Crystal; Symmetry; Case; Method; Stokes shift of Ce(III) luminescence [eV]
triclinic Gd₉La₇Si₈O₄₀; P1, No. 1; site: La1; r2SCAN+U ΔSCF; 0.59
vaterite-type YBO₃; C2/c, No. 15; -; PBEsol ΔSCF; 0.14
La2LuMgSi2O9F; P1; -; r2SCAN+U ΔSCF; 0.23